Computed values

- trigonal Rb3NaAg2H6 [P-3m1]: r²SCAN shifted to the HSE06 gap onset of direct absorption at 1 per μm 3.10 eV, calculated onset above band gap 0.26 eV, onset of direct absorption at 10 per μm 3.94 eV, direct absorption at 589 nm 0.00 per μm, efficiency of an ideal solar cell 0.5 μm thick by direct absorption 2.9 %
- orthorhombic C5H5CuN3O5 [Pnma]: r²SCAN+rVV10 shifted to the HSE06 gap onset of direct absorption at 1 per μm 3.79 eV, calculated onset above band gap 0.03 eV, onset of direct absorption at 10 per μm 3.82 eV, direct absorption at 589 nm 0.00 per μm, efficiency of an ideal solar cell 0.5 μm thick by direct absorption 0.3 %
- triclinic trizinc bis(orthophosphate) (Zn3(PO4)2) [P-1]: r²SCAN shifted to the HSE06 gap onset of direct absorption at 1 per μm 6.19 eV, calculated onset above band gap 0.91 eV, onset of direct absorption at 10 per μm 7.31 eV, direct absorption at 589 nm 0.00 per μm, efficiency of an ideal solar cell 0.5 μm thick by direct absorption 0.0 %
- hexagonal La3AgSnS7 [P63]: r²SCAN shifted to the HSE06 gap onset of direct absorption at 1 per μm 3.32 eV, calculated onset above band gap 0.35 eV, onset of direct absorption at 10 per μm 3.56 eV, direct absorption at 589 nm 0.00 per μm, efficiency of an ideal solar cell 0.5 μm thick by direct absorption 2.1 %
- Cd5(BO3)3Cl [Cm]: r²SCAN shifted to the HSE06 gap onset of direct absorption at 1 per μm 4.60 eV, calculated onset above band gap 1.08 eV, onset of direct absorption at 10 per μm 5.61 eV, direct absorption at 589 nm 0.00 per μm, efficiency of an ideal solar cell 0.5 μm thick by direct absorption 0.0 %
- Ra3CdGe2O8 [P-3m1]: r²SCAN shifted to the HSE06 gap onset of direct absorption at 1 per μm 4.75 eV, calculated onset above band gap 0.32 eV, onset of direct absorption at 10 per μm 5.40 eV, direct absorption at 589 nm 0.00 per μm, efficiency of an ideal solar cell 0.5 μm thick by direct absorption 0.0 %
- monoclinic RaLa2Br8 [C2/m]: r²SCAN+rVV10 shifted to the HSE06 gap onset of direct absorption at 1 per μm 4.59 eV, calculated onset above band gap 0.04 eV, onset of direct absorption at 10 per μm 4.69 eV, direct absorption at 589 nm 0.00 per μm, efficiency of an ideal solar cell 0.5 μm thick by direct absorption 0.0 %
- rhombohedral LiCuSn2Cl6 [R3]: r²SCAN+rVV10 shifted to the HSE06 gap onset of direct absorption at 1 per μm 3.73 eV, calculated onset above band gap 0.11 eV, onset of direct absorption at 10 per μm 4.38 eV, direct absorption at 589 nm 0.00 per μm, efficiency of an ideal solar cell 0.5 μm thick by direct absorption 0.5 %